Computed values

HfZr2Ir2In3 (Amm2, orthorhombic) by r²SCAN → Hf-site V_zz 29.6 ×10²¹ V/m², magnitude of the Hf quadrupole coupling constant 2416 MHz, frequency of the uppermost Hf NQR line 513 MHz
Ba2Pt2Au (C2/c, monoclinic) by r²SCAN → Au-site V_zz -31.2 ×10²¹ V/m², η of the EFG at Au 0.06, magnitude of the Au quadrupole coupling constant 413 MHz, frequency of the uppermost Au NQR line 206 MHz
BaIr3Si2 (P6/mmm, hexagonal) by r²SCAN → Ir-site V_zz 6.02 ×10²¹ V/m², η of the EFG at Ir 0.44
IrAu2Sn4 (C2/m, monoclinic) by r²SCAN → Ir-site V_zz 7.37 ×10²¹ V/m², η of the EFG at Ir 0.50, magnitude of the Ir quadrupole coupling constant 145 MHz, frequency of the uppermost Ir NQR line 75.7 MHz, Au-site V_zz -20.4 ×10²¹ V/m², η of the EFG at Au 0.18
Y3PtSi3 (C2/m, monoclinic) by r²SCAN → Pt-site V_zz 23.4 ×10²¹ V/m², η of the EFG at Pt 0.33
Pt4AgAu4 (I4/mmm, tetragonal) by r²SCAN → Pt-site V_zz -1.27 ×10²¹ V/m², η of the EFG at Pt 0.28, Au-site V_zz -4.42 ×10²¹ V/m², η of the EFG at Au 0.34
ZrPtAu (I4mm, tetragonal) by r²SCAN → Au-site V_zz -15.2 ×10²¹ V/m², η of the EFG at Au 0.00, magnitude of the Au quadrupole coupling constant 201 MHz, frequency of the uppermost Au NQR line 100 MHz
Ta2Pt9In (P4/mmm) by r²SCAN → Ta-site V_zz -0.41 ×10²¹ V/m², magnitude of the Ta quadrupole coupling constant 31.2 MHz, frequency of the uppermost Ta NQR line 6.69 MHz
HfMnRhPt (I-4m2) by r²SCAN → Pt-site V_zz -8.57 ×10²¹ V/m², η of the EFG at Pt 0.00
Y2AuGa (P21/m, monoclinic) by r²SCAN → Au-site V_zz 32.2 ×10²¹ V/m², η of the EFG at Au 0.16, magnitude of the Au quadrupole coupling constant 426 MHz, frequency of the uppermost Au NQR line 214 MHz
La8PdGe2 (C2/m) by r²SCAN → Pd-site V_zz -7.28 ×10²¹ V/m², η of the EFG at Pd 0.55, magnitude of the Pd quadrupole coupling constant 116 MHz, frequency of the uppermost Pd NQR line 33.1 MHz, Ge-site V_zz 2.50 ×10²¹ V/m², η of the EFG at Ge 0.21
Ni3PtTe8 (C2/m, monoclinic) by r2SCAN+rVV10 → Pt-site V_zz 6.60 ×10²¹ V/m², η of the EFG at Pt 0.07